Relaxed structures from a DFT study of the reaction Se (adatom) + Si (top layer) → Se (top layer) + Si (adatom) (an adatom's exchange into the top layer) on clean Si0.5Ge0.5(001)-2×1, strained to the lattice of Si (−2.0%)

They can include metastable forms and reference structures, such as a clean host or a free molecule. Learned potentials proposed many of the starting structures, and made any amorphous part.

A slab (Ge55H32SeSi57), relaxed in r2SCAN+rVV10 with the first 64 atoms held:
145
Lattice="15.3748 0 0 0 15.3748 0 0 0 25" pbc="T T F"
H 1.922 0.803 6.033
H 5.766 0.766 6
H 9.609 0.803 6.033
H 13.453 0.766 6
H 1.922 3.04 6.033
H 9.609 3.04 6.033
H 5.766 3.078 6
H 13.453 3.078 6
H 1.922 4.647 6.033
H 5.766 4.647 6.033
H 9.609 4.61 6
H 13.453 4.61 6
H 1.922 6.884 6.033
H 5.766 6.884 6.033
H 9.609 6.921 6
H 13.453 6.921 6
H 1.922 8.453 6
H 5.766 8.453 6
H 9.609 8.453 6
H 13.453 8.491 6.033
H 13.453 10.728 6.033
H 1.922 10.765 6
H 5.766 10.765 6
H 9.609 10.765 6
H 1.922 12.335 6.033
H 5.766 12.335 6.033
H 9.609 12.297 6
H 13.453 12.335 6.033
H 1.922 14.571 6.033
H 5.766 14.571 6.033
H 9.609 14.609 6
H 13.453 14.571 6.033
Si 1.922 1.922 7.018
Ge 5.766 1.922 7.018
Si 9.609 1.922 7.018
Ge 13.453 1.922 7.018
Si 1.922 5.766 7.018
Si 5.766 5.766 7.018
Ge 9.609 5.766 7.018
Ge 13.453 5.766 7.018
Ge 1.922 9.609 7.018
Ge 5.766 9.609 7.018
Ge 9.609 9.609 7.018
Si 13.453 9.609 7.018
Si 1.922 13.453 7.018
Si 5.766 13.453 7.018
Ge 9.609 13.453 7.018
Si 13.453 13.453 7.018
Si 0 1.922 8.424
Ge 3.844 1.922 8.424
Si 7.687 1.922 8.424
Ge 11.531 1.922 8.424
Ge 0 5.766 8.424
Si 3.844 5.766 8.424
Ge 7.687 5.766 8.424
Ge 11.531 5.766 8.424
Ge 0 9.609 8.424
Si 3.844 9.609 8.424
Si 7.687 9.609 8.424
Si 11.531 9.609 8.424
Ge 0 13.453 8.424
Ge 3.844 13.453 8.424
Si 7.687 13.453 8.424
Si 11.531 13.453 8.424
Si 7.669 0 9.791
Si 15.32 0.029 9.814
Ge 7.672 3.814 9.828
Si 11.605 3.843 9.826
Ge 15.334 3.813 9.841
Si 3.891 3.866 9.785
Ge 3.829 7.689 9.821
Si 15.341 7.687 9.828
Ge 3.876 11.505 9.832
Si 7.698 11.529 9.765
Si 11.561 11.532 9.775
Si 15.369 11.534 9.812
Ge 3.834 -0.001 9.873
Ge 7.676 7.715 9.857
Ge 11.53 7.719 9.854
Ge 11.547 15.343 9.861
Si 1.85 0.031 11.147
Ge 1.979 3.814 11.144
Si 1.869 7.718 11.143
Si 1.907 11.513 11.118
Si 9.621 11.524 11.072
Ge 9.664 3.801 11.152
Si 9.599 7.724 11.218
Si 9.56 15.348 11.157
Si 13.467 0.006 11.3
Ge 5.747 3.836 11.307
Si 13.448 3.825 11.304
Ge 5.741 7.701 11.34
Ge 13.469 7.713 11.33
Ge 5.836 11.533 11.283
Ge 13.473 11.548 11.266
Ge 5.791 15.368 11.319
Si 9.597 13.406 12.45
Si 1.925 1.897 12.526
Si 9.605 1.87 12.514
Ge 1.92 5.789 12.532
Si 1.907 9.631 12.469
Si 9.645 9.672 12.49
Ge 1.908 13.449 12.49
Ge 9.661 5.758 12.55
Si 13.443 1.92 12.686
Si 13.49 9.652 12.743
Si 13.499 13.48 12.703
Ge 5.722 1.921 12.815
Ge 13.489 5.731 12.782
Ge 5.741 5.757 12.803
Ge 5.742 9.637 12.809
Ge 5.795 13.434 12.813
Ge 0.041 1.859 14.044
Si 0.101 9.54 14.002
Si 3.671 9.715 14.039
Si 7.814 9.676 14.029
Ge 11.481 9.759 14.044
Ge 11.472 13.315 13.98
Ge 7.797 1.769 14.111
Si 3.691 2.004 14.086
Ge 11.475 2.062 14.061
Si 0.098 5.903 14.114
Si 3.744 13.282 14.076
Si 7.85 13.543 14.063
Si 0.05 13.563 14.066
Ge 3.754 5.641 14.217
Ge 11.484 5.645 14.172
Ge 7.767 5.781 14.158
Si 0.957 3.884 14.848
Si 2.798 7.705 14.816
Si 0.95 11.557 14.779
Si 8.796 11.595 14.86
Ge 2.857 15.316 14.883
Ge 10.552 15.359 14.855
Ge 8.798 3.782 15.023
Si 10.88 7.731 15.118
Si 8.571 7.778 15.135
Si 0.571 7.758 15.516
Si 8.27 15.296 15.607
Si 11.1 3.813 15.706
Ge 3.221 11.497 15.666
Ge 11.069 11.56 15.737
Ge 0.475 15.363 15.69
Ge 3.214 3.749 15.755
Se 9.707 7.841 17.129

A slab (Ge55H32SeSi57), relaxed in r2SCAN+rVV10 with the first 64 atoms held:
145
Lattice="15.3748 0 0 0 15.3748 0 0 0 25" pbc="T T F"
H 1.922 0.803 6.033
H 5.766 0.766 6
H 9.609 0.803 6.033
H 13.453 0.766 6
H 1.922 3.04 6.033
H 9.609 3.04 6.033
H 5.766 3.078 6
H 13.453 3.078 6
H 1.922 4.647 6.033
H 5.766 4.647 6.033
H 9.609 4.61 6
H 13.453 4.61 6
H 1.922 6.884 6.033
H 5.766 6.884 6.033
H 9.609 6.921 6
H 13.453 6.921 6
H 1.922 8.453 6
H 5.766 8.453 6
H 9.609 8.453 6
H 13.453 8.491 6.033
H 13.453 10.728 6.033
H 1.922 10.765 6
H 5.766 10.765 6
H 9.609 10.765 6
H 1.922 12.335 6.033
H 5.766 12.335 6.033
H 9.609 12.297 6
H 13.453 12.335 6.033
H 1.922 14.571 6.033
H 5.766 14.571 6.033
H 9.609 14.609 6
H 13.453 14.571 6.033
Si 1.922 1.922 7.018
Ge 5.766 1.922 7.018
Si 9.609 1.922 7.018
Ge 13.453 1.922 7.018
Si 1.922 5.766 7.018
Si 5.766 5.766 7.018
Ge 9.609 5.766 7.018
Ge 13.453 5.766 7.018
Ge 1.922 9.609 7.018
Ge 5.766 9.609 7.018
Ge 9.609 9.609 7.018
Si 13.453 9.609 7.018
Si 1.922 13.453 7.018
Si 5.766 13.453 7.018
Ge 9.609 13.453 7.018
Si 13.453 13.453 7.018
Si 0 1.922 8.424
Ge 3.844 1.922 8.424
Si 7.687 1.922 8.424
Ge 11.531 1.922 8.424
Ge 0 5.766 8.424
Si 3.844 5.766 8.424
Ge 7.687 5.766 8.424
Ge 11.531 5.766 8.424
Ge 0 9.609 8.424
Si 3.844 9.609 8.424
Si 7.687 9.609 8.424
Si 11.531 9.609 8.424
Ge 0 13.453 8.424
Ge 3.844 13.453 8.424
Si 7.687 13.453 8.424
Si 11.531 13.453 8.424
Si 7.687 0.003 9.778
Si 15.347 0.028 9.806
Ge 7.627 3.815 9.831
Si 11.561 3.841 9.827
Ge 15.293 3.814 9.841
Si 3.852 3.866 9.78
Si 0.02 7.688 9.828
Ge 3.864 7.69 9.825
Ge 3.841 11.503 9.834
Si 7.672 11.533 9.779
Si 11.529 11.533 9.771
Si 15.336 11.532 9.822
Ge 3.869 0 9.869
Ge 7.709 7.712 9.853
Ge 11.591 7.716 9.853
Ge 11.579 15.344 9.862
Si 1.885 0.027 11.129
Ge 1.934 3.815 11.138
Si 1.871 11.506 11.13
Si 9.599 11.537 11.087
Si 9.581 15.36 11.133
Ge 9.61 3.795 11.157
Si 1.92 7.714 11.163
Si 9.656 7.72 11.192
Si 13.512 0 11.3
Ge 5.692 3.839 11.31
Si 13.394 3.82 11.302
Ge 5.783 7.706 11.343
Ge 13.539 7.707 11.335
Ge 5.79 11.537 11.293
Ge 13.414 11.543 11.271
Ge 5.83 15.371 11.317
Si 9.572 13.442 12.445
Si 1.918 1.888 12.507
Si 9.585 1.859 12.515
Ge 1.89 5.771 12.53
Si 1.873 9.629 12.493
Si 9.606 9.655 12.476
Ge 1.889 13.461 12.481
Ge 9.635 5.768 12.554
Si 13.431 1.913 12.681
Si 13.497 9.647 12.75
Si 13.478 13.475 12.71
Ge 5.707 1.92 12.811
Ge 13.509 5.719 12.786
Ge 5.802 5.762 12.805
Ge 5.802 9.638 12.823
Ge 5.771 13.445 12.82
Ge 11.451 1.842 14.03
Ge 0.037 2.049 14.028
Ge 11.473 9.499 14.033
Si 0.095 9.73 14.029
Si 3.708 9.651 14.013
Si 0.039 13.288 14.049
Ge 11.443 13.624 13.983
Si 3.667 1.763 14.075
Ge 7.769 1.998 14.13
Si 0.121 5.635 14.123
Si 7.859 9.747 14.073
Si 7.832 13.309 14.055
Si 3.713 13.622 14.085
Ge 7.793 5.656 14.219
Ge 3.778 5.791 14.154
Ge 11.514 5.89 14.186
Si 8.73 7.727 14.843
Si 8.699 15.324 14.821
Ge 2.741 3.774 14.947
Si 10.569 3.862 14.867
Ge 2.739 11.623 14.89
Ge 10.546 11.562 14.864
Ge 0.908 15.327 14.894
Si 0.631 7.707 15.082
Si 2.947 7.767 15.142
Si 0.452 3.838 15.635
Si 10.936 7.751 15.614
Si 0.446 11.509 15.566
Si 8.255 11.54 15.594
Ge 3.284 0.001 15.722
Ge 10.976 0.013 15.695
Ge 8.317 3.79 15.813
Se 1.78 7.809 17.112

A slab (Ge55H32SeSi57), relaxed in r2SCAN+rVV10 with the first 64 atoms held:
145
Lattice="15.3748 0 0 0 15.3748 0 0 0 25" pbc="T T F"
H 1.922 0.803 6.033
H 5.766 0.766 6
H 9.609 0.803 6.033
H 13.453 0.766 6
H 1.922 3.04 6.033
H 9.609 3.04 6.033
H 5.766 3.078 6
H 13.453 3.078 6
H 1.922 4.647 6.033
H 5.766 4.647 6.033
H 9.609 4.61 6
H 13.453 4.61 6
H 1.922 6.884 6.033
H 5.766 6.884 6.033
H 9.609 6.921 6
H 13.453 6.921 6
H 1.922 8.453 6
H 5.766 8.453 6
H 9.609 8.453 6
H 13.453 8.491 6.033
H 13.453 10.728 6.033
H 1.922 10.765 6
H 5.766 10.765 6
H 9.609 10.765 6
H 1.922 12.335 6.033
H 5.766 12.335 6.033
H 9.609 12.297 6
H 13.453 12.335 6.033
H 1.922 14.571 6.033
H 5.766 14.571 6.033
H 9.609 14.609 6
H 13.453 14.571 6.033
Si 1.922 1.922 7.018
Ge 5.766 1.922 7.018
Si 9.609 1.922 7.018
Ge 13.453 1.922 7.018
Si 1.922 5.766 7.018
Si 5.766 5.766 7.018
Ge 9.609 5.766 7.018
Ge 13.453 5.766 7.018
Ge 1.922 9.609 7.018
Ge 5.766 9.609 7.018
Ge 9.609 9.609 7.018
Si 13.453 9.609 7.018
Si 1.922 13.453 7.018
Si 5.766 13.453 7.018
Ge 9.609 13.453 7.018
Si 13.453 13.453 7.018
Si 0 1.922 8.424
Ge 3.844 1.922 8.424
Si 7.687 1.922 8.424
Ge 11.531 1.922 8.424
Ge 0 5.766 8.424
Si 3.844 5.766 8.424
Ge 7.687 5.766 8.424
Ge 11.531 5.766 8.424
Ge 0 9.609 8.424
Si 3.844 9.609 8.424
Si 7.687 9.609 8.424
Si 11.531 9.609 8.424
Ge 0 13.453 8.424
Ge 3.844 13.453 8.424
Si 7.687 13.453 8.424
Si 11.531 13.453 8.424
Si 7.692 0.002 9.777
Si 15.343 0.028 9.807
Ge 7.625 3.817 9.837
Si 11.565 3.838 9.821
Ge 15.294 3.812 9.836
Si 3.849 3.869 9.785
Si 0.016 7.688 9.822
Ge 3.89 7.69 9.821
Ge 3.841 11.503 9.835
Si 7.668 11.531 9.784
Si 11.528 11.532 9.77
Si 15.341 11.535 9.818
Ge 3.871 0 9.867
Ge 7.714 7.712 9.858
Ge 11.566 7.716 9.858
Ge 11.578 15.343 9.864
Si 1.885 0.033 11.122
Ge 1.924 3.815 11.143
Si 1.931 7.723 11.128
Si 1.869 11.514 11.132
Si 9.6 11.526 11.088
Si 9.582 15.352 11.139
Ge 9.622 3.79 11.151
Si 9.645 7.709 11.226
Si 13.509 0 11.306
Si 13.399 3.81 11.293
Ge 5.684 3.851 11.319
Ge 13.525 7.71 11.319
Ge 5.782 11.526 11.303
Ge 13.422 11.553 11.261
Ge 5.834 15.372 11.311
Ge 5.799 7.705 11.361
Si 9.569 13.43 12.448
Si 1.922 1.887 12.51
Si 9.582 1.857 12.513
Ge 1.925 5.799 12.516
Si 1.91 9.619 12.474
Si 9.572 9.659 12.494
Ge 1.896 13.471 12.48
Ge 9.594 5.736 12.566
Si 13.431 1.914 12.69
Si 13.517 9.649 12.724
Si 13.479 13.472 12.718
Ge 5.708 1.92 12.803
Ge 13.529 5.722 12.757
Ge 5.783 5.762 12.835
Ge 5.771 13.448 12.812
Ge 5.774 9.638 12.85
Ge 11.443 1.834 14.034
Ge 0.042 2.043 14.027
Si 3.681 9.517 14.046
Ge 11.495 9.644 14.001
Si 0.111 9.713 14.012
Si 0.047 13.281 14.045
Ge 11.44 13.635 13.99
Si 3.674 1.783 14.071
Ge 7.764 2.009 14.131
Si 0.125 5.634 14.122
Si 7.838 9.766 14.087
Si 7.826 13.319 14.055
Si 3.72 13.619 14.081
Ge 7.794 5.642 14.215
Ge 11.536 5.756 14.161
Ge 3.756 5.945 14.179
Si 0.962 7.692 14.8
Ge 2.809 11.572 14.849
Si 8.697 15.333 14.815
Ge 2.816 3.844 14.913
Si 10.5 3.807 14.905
Ge 10.477 11.624 14.907
Ge 0.911 15.321 14.9
Si 10.707 7.734 15.133
Si 8.399 7.752 15.137
Si 0.51 11.497 15.536
Si 0.517 3.834 15.609
Si 3.158 7.801 15.603
Si 8.192 11.555 15.618
Ge 3.287 0.008 15.718
Ge 10.972 0.017 15.7
Ge 8.257 3.792 15.849
Se 9.606 7.825 17.138

A slab (Ge55H32SeSi57), relaxed in r2SCAN+rVV10 with the first 64 atoms held:
145
Lattice="15.3748 0 0 0 15.3748 0 0 0 25" pbc="T T F"
H 1.922 0.803 6.033
H 5.766 0.766 6
H 9.609 0.803 6.033
H 13.453 0.766 6
H 1.922 3.04 6.033
H 9.609 3.04 6.033
H 5.766 3.078 6
H 13.453 3.078 6
H 1.922 4.647 6.033
H 5.766 4.647 6.033
H 9.609 4.61 6
H 13.453 4.61 6
H 1.922 6.884 6.033
H 5.766 6.884 6.033
H 9.609 6.921 6
H 13.453 6.921 6
H 1.922 8.453 6
H 5.766 8.453 6
H 9.609 8.453 6
H 13.453 8.491 6.033
H 13.453 10.728 6.033
H 1.922 10.765 6
H 5.766 10.765 6
H 9.609 10.765 6
H 1.922 12.335 6.033
H 5.766 12.335 6.033
H 9.609 12.297 6
H 13.453 12.335 6.033
H 1.922 14.571 6.033
H 5.766 14.571 6.033
H 9.609 14.609 6
H 13.453 14.571 6.033
Si 1.922 1.922 7.018
Ge 5.766 1.922 7.018
Si 9.609 1.922 7.018
Ge 13.453 1.922 7.018
Si 1.922 5.766 7.018
Si 5.766 5.766 7.018
Ge 9.609 5.766 7.018
Ge 13.453 5.766 7.018
Ge 1.922 9.609 7.018
Ge 5.766 9.609 7.018
Ge 9.609 9.609 7.018
Si 13.453 9.609 7.018
Si 1.922 13.453 7.018
Si 5.766 13.453 7.018
Ge 9.609 13.453 7.018
Si 13.453 13.453 7.018
Si 0 1.922 8.424
Ge 3.844 1.922 8.424
Si 7.687 1.922 8.424
Ge 11.531 1.922 8.424
Ge 0 5.766 8.424
Si 3.844 5.766 8.424
Ge 7.687 5.766 8.424
Ge 11.531 5.766 8.424
Ge 0 9.609 8.424
Si 3.844 9.609 8.424
Si 7.687 9.609 8.424
Si 11.531 9.609 8.424
Ge 0 13.453 8.424
Ge 3.844 13.453 8.424
Si 7.687 13.453 8.424
Si 11.531 13.453 8.424
Si 15.328 0.019 9.8
Ge 7.638 3.834 9.819
Si 11.593 3.841 9.824
Ge 15.342 3.825 9.831
Si 3.883 3.871 9.784
Ge 3.848 7.687 9.827
Si 15.344 7.682 9.832
Ge 3.879 11.498 9.83
Si 7.722 11.539 9.791
Si 11.56 11.54 9.79
Si 15.365 11.533 9.821
Si 7.647 15.358 9.764
Ge 3.823 -0.001 9.868
Ge 7.69 7.705 9.877
Ge 11.531 7.72 9.863
Ge 11.554 15.342 9.85
Si 1.845 0.031 11.15
Ge 1.975 3.814 11.149
Ge 9.63 3.883 11.125
Si 1.878 7.717 11.138
Si 1.91 11.506 11.119
Si 9.647 11.57 11.14
Si 9.539 15.335 11.097
Ge 5.722 3.867 11.315
Si 13.455 3.853 11.273
Si 9.62 7.71 11.259
Ge 13.467 7.693 11.338
Ge 5.84 11.491 11.286
Ge 13.466 11.539 11.291
Ge 5.784 15.371 11.299
Si 13.484 15.355 11.276
Ge 5.753 7.671 11.366
Si 9.457 1.884 12.348
Si 1.888 1.896 12.534
Ge 1.928 5.793 12.533
Si 1.918 9.625 12.471
Si 9.634 9.678 12.518
Ge 1.92 13.446 12.484
Si 9.687 13.503 12.537
Si 13.49 1.929 12.582
Ge 9.648 5.762 12.662
Si 13.513 13.478 12.731
Ge 5.678 1.92 12.775
Ge 13.463 5.719 12.817
Ge 5.778 9.608 12.842
Si 13.499 9.623 12.753
Ge 5.749 13.421 12.762
Ge 5.819 5.753 12.871
Ge 11.39 1.958 13.623
Si 0.113 9.525 14.011
Si 3.686 9.687 14.04
Si 7.793 13.399 14.02
Ge 0.002 1.854 14.06
Si 3.668 1.997 14.073
Ge 7.725 2.093 14.085
Si 0.103 5.897 14.106
Si 7.843 9.519 14.1
Ge 11.489 9.672 14.064
Si 3.741 13.267 14.083
Ge 11.545 13.364 14.129
Si 0.076 13.554 14.064
Ge 3.775 5.624 14.21
Ge 7.842 5.702 14.268
Ge 11.536 5.558 14.37
Si 8.611 0.038 14.773
Si 0.945 3.874 14.847
Si 2.808 7.677 14.822
Si 0.964 11.543 14.782
Si 8.818 11.482 14.844
Si 10.546 7.647 14.891
Ge 2.856 15.309 14.881
Ge 11.002 0.192 15.2
Si 10.677 3.444 15.327
Si 0.579 7.742 15.522
Si 8.336 7.719 15.542
Ge 3.205 3.739 15.748
Ge 3.234 11.473 15.665
Ge 11.072 11.504 15.747
Ge 0.471 15.353 15.695
Ge 8.261 3.788 15.834
Se 11.441 1.866 16.956

A slab (Ge55H32SeSi57), relaxed in r2SCAN+rVV10 with the first 64 atoms held:
145
Lattice="15.3748 0 0 0 15.3748 0 0 0 25" pbc="T T F"
H 1.922 0.803 6.033
H 5.766 0.766 6
H 9.609 0.803 6.033
H 13.453 0.766 6
H 1.922 3.04 6.033
H 9.609 3.04 6.033
H 5.766 3.078 6
H 13.453 3.078 6
H 1.922 4.647 6.033
H 5.766 4.647 6.033
H 9.609 4.61 6
H 13.453 4.61 6
H 1.922 6.884 6.033
H 5.766 6.884 6.033
H 9.609 6.921 6
H 13.453 6.921 6
H 1.922 8.453 6
H 5.766 8.453 6
H 9.609 8.453 6
H 13.453 8.491 6.033
H 13.453 10.728 6.033
H 1.922 10.765 6
H 5.766 10.765 6
H 9.609 10.765 6
H 1.922 12.335 6.033
H 5.766 12.335 6.033
H 9.609 12.297 6
H 13.453 12.335 6.033
H 1.922 14.571 6.033
H 5.766 14.571 6.033
H 9.609 14.609 6
H 13.453 14.571 6.033
Si 1.922 1.922 7.018
Ge 5.766 1.922 7.018
Si 9.609 1.922 7.018
Ge 13.453 1.922 7.018
Si 1.922 5.766 7.018
Si 5.766 5.766 7.018
Ge 9.609 5.766 7.018
Ge 13.453 5.766 7.018
Ge 1.922 9.609 7.018
Ge 5.766 9.609 7.018
Ge 9.609 9.609 7.018
Si 13.453 9.609 7.018
Si 1.922 13.453 7.018
Si 5.766 13.453 7.018
Ge 9.609 13.453 7.018
Si 13.453 13.453 7.018
Si 0 1.922 8.424
Ge 3.844 1.922 8.424
Si 7.687 1.922 8.424
Ge 11.531 1.922 8.424
Ge 0 5.766 8.424
Si 3.844 5.766 8.424
Ge 7.687 5.766 8.424
Ge 11.531 5.766 8.424
Ge 0 9.609 8.424
Si 3.844 9.609 8.424
Si 7.687 9.609 8.424
Si 11.531 9.609 8.424
Ge 0 13.453 8.424
Ge 3.844 13.453 8.424
Si 7.687 13.453 8.424
Si 11.531 13.453 8.424
Si 7.654 0.005 9.759
Si 15.339 0.028 9.803
Si 3.9 3.864 9.799
Ge 3.837 7.692 9.835
Si 15.331 7.69 9.834
Si 0.003 11.536 9.816
Ge 3.873 11.494 9.828
Si 7.692 11.523 9.757
Si 11.59 11.518 9.751
Ge 11.586 15.362 9.832
Ge 3.825 0.003 9.865
Ge 7.684 3.812 9.85
Si 11.577 3.833 9.857
Ge 15.318 3.81 9.854
Ge 7.664 7.719 9.869
Ge 11.501 7.731 9.874
Si 9.577 0.034 11.048
Si 9.65 11.473 11.006
Ge 1.974 3.813 11.145
Si 1.864 7.717 11.143
Si 1.912 11.513 11.128
Si 1.855 0.024 11.156
Ge 9.651 3.76 11.237
Ge 5.783 0.003 11.288
Si 13.496 0.01 11.277
Ge 5.762 3.834 11.342
Si 13.422 3.803 11.332
Ge 13.445 7.719 11.339
Si 9.57 7.78 11.261
Ge 5.826 11.489 11.277
Ge 13.475 11.545 11.267
Ge 5.746 7.714 11.383
Si 9.688 13.432 12.191
Si 1.92 1.896 12.527
Ge 1.912 5.787 12.535
Si 1.893 9.627 12.472
Ge 1.927 13.446 12.513
Si 9.582 1.778 12.587
Ge 9.626 5.793 12.565
Si 9.545 9.736 12.573
Si 13.415 1.881 12.722
Ge 5.762 13.427 12.737
Si 13.511 13.494 12.701
Ge 5.736 1.888 12.84
Ge 13.48 5.734 12.796
Si 13.463 9.662 12.768
Ge 5.759 5.76 12.852
Ge 5.786 9.642 12.899
Si 7.945 13.403 13.643
Ge 11.402 13.541 13.825
Ge 0.038 1.854 14.046
Si 0.089 9.551 14.009
Si 3.662 9.71 14.04
Ge 11.426 1.691 14.085
Si 3.686 1.992 14.079
Si 0.092 5.907 14.127
Ge 11.44 9.898 14.063
Si 3.776 13.273 14.102
Si 0.053 13.573 14.079
Ge 7.771 1.688 14.23
Ge 3.743 5.638 14.229
Ge 11.477 5.619 14.204
Ge 7.795 5.912 14.207
Si 7.82 9.767 14.235
Si 2.783 7.704 14.825
Si 0.949 11.566 14.789
Si 0.947 3.881 14.852
Si 10.546 7.771 14.858
Ge 2.87 15.304 14.893
Ge 8.775 3.796 15.025
Si 8.486 11.845 15.279
Si 8.527 14.922 15.292
Si 0.555 7.767 15.526
Si 8.363 7.842 15.567
Si 11.054 3.666 15.686
Ge 3.221 11.484 15.678
Ge 0.487 15.368 15.704
Ge 3.205 3.736 15.754
Ge 10.921 11.8 15.815
Ge 10.947 15.114 15.844
Se 7.495 13.398 16.812

A slab (Ge55H32SeSi57), relaxed in r2SCAN+rVV10 with the first 64 atoms held:
145
Lattice="15.3748 0 0 0 15.3748 0 0 0 25" pbc="T T F"
H 1.922 0.803 6.033
H 5.766 0.766 6
H 9.609 0.803 6.033
H 13.453 0.766 6
H 1.922 3.04 6.033
H 9.609 3.04 6.033
H 5.766 3.078 6
H 13.453 3.078 6
H 1.922 4.647 6.033
H 5.766 4.647 6.033
H 9.609 4.61 6
H 13.453 4.61 6
H 1.922 6.884 6.033
H 5.766 6.884 6.033
H 9.609 6.921 6
H 13.453 6.921 6
H 1.922 8.453 6
H 5.766 8.453 6
H 9.609 8.453 6
H 13.453 8.491 6.033
H 13.453 10.728 6.033
H 1.922 10.765 6
H 5.766 10.765 6
H 9.609 10.765 6
H 1.922 12.335 6.033
H 5.766 12.335 6.033
H 9.609 12.297 6
H 13.453 12.335 6.033
H 1.922 14.571 6.033
H 5.766 14.571 6.033
H 9.609 14.609 6
H 13.453 14.571 6.033
Si 1.922 1.922 7.018
Ge 5.766 1.922 7.018
Si 9.609 1.922 7.018
Ge 13.453 1.922 7.018
Si 1.922 5.766 7.018
Si 5.766 5.766 7.018
Ge 9.609 5.766 7.018
Ge 13.453 5.766 7.018
Ge 1.922 9.609 7.018
Ge 5.766 9.609 7.018
Ge 9.609 9.609 7.018
Si 13.453 9.609 7.018
Si 1.922 13.453 7.018
Si 5.766 13.453 7.018
Ge 9.609 13.453 7.018
Si 13.453 13.453 7.018
Si 0 1.922 8.424
Ge 3.844 1.922 8.424
Si 7.687 1.922 8.424
Ge 11.531 1.922 8.424
Ge 0 5.766 8.424
Si 3.844 5.766 8.424
Ge 7.687 5.766 8.424
Ge 11.531 5.766 8.424
Ge 0 9.609 8.424
Si 3.844 9.609 8.424
Si 7.687 9.609 8.424
Si 11.531 9.609 8.424
Ge 0 13.453 8.424
Ge 3.844 13.453 8.424
Si 7.687 13.453 8.424
Si 11.531 13.453 8.424
Si 7.671 0.006 9.776
Si 15.331 0.033 9.809
Ge 15.329 3.817 9.842
Si 3.896 3.869 9.792
Ge 3.83 7.693 9.832
Si 15.33 7.688 9.828
Si 0.002 11.53 9.812
Ge 3.871 11.492 9.824
Si 7.695 11.521 9.762
Si 11.588 11.515 9.754
Ge 11.585 15.364 9.833
Ge 3.827 0.006 9.859
Ge 7.68 3.805 9.855
Si 11.584 3.83 9.852
Ge 7.653 7.719 9.866
Ge 11.493 7.727 9.875
Si 9.649 11.449 11.02
Si 1.856 0.027 11.148
Si 9.596 0.003 11.085
Ge 1.975 3.82 11.143
Si 1.858 7.722 11.142
Si 1.912 11.512 11.122
Ge 9.657 3.754 11.24
Ge 5.782 0.006 11.285
Si 13.484 0.017 11.292
Si 13.441 3.843 11.31
Ge 5.75 3.855 11.334
Ge 13.451 7.727 11.325
Si 9.553 7.766 11.259
Ge 5.82 11.476 11.271
Ge 13.483 11.537 11.262
Ge 5.732 7.727 11.378
Si 9.708 13.399 12.225
Si 1.914 1.899 12.517
Ge 1.906 5.793 12.534
Si 1.893 9.631 12.475
Ge 1.928 13.449 12.498
Si 9.555 1.759 12.631
Ge 9.606 5.776 12.572
Si 9.543 9.706 12.591
Si 13.456 1.936 12.682
Ge 5.741 13.42 12.708
Si 13.527 13.483 12.67
Ge 5.691 1.913 12.81
Ge 5.744 5.781 12.841
Ge 13.472 5.758 12.789
Si 13.458 9.648 12.757
Ge 5.792 9.641 12.903
Si 7.914 13.383 13.626
Ge 11.473 13.308 13.863
Ge 0.045 1.86 14.046
Si 0.08 9.543 14.005
Si 3.665 9.71 14.039
Si 3.668 2.004 14.08
Ge 11.514 2.12 14.102
Si 0.084 5.911 14.123
Ge 11.455 9.815 14.082
Si 3.77 13.271 14.087
Si 0.059 13.56 14.053
Ge 7.688 1.79 14.234
Ge 3.736 5.649 14.224
Ge 11.465 5.733 14.195
Ge 7.759 5.972 14.217
Si 7.822 9.742 14.248
Si 0.948 3.891 14.85
Si 2.78 7.712 14.83
Si 0.945 11.554 14.78
Ge 10.719 15.364 14.821
Si 10.539 7.796 14.858
Ge 2.867 15.304 14.877
Ge 8.695 3.883 15.036
Si 8.546 11.84 15.227
Si 8.344 15.017 15.189
Si 0.55 7.765 15.523
Si 8.347 7.858 15.611
Si 11.008 3.877 15.67
Ge 3.218 11.488 15.671
Ge 10.994 11.673 15.712
Ge 0.482 15.354 15.684
Ge 3.203 3.749 15.755
Se 7.784 13.492 16.873
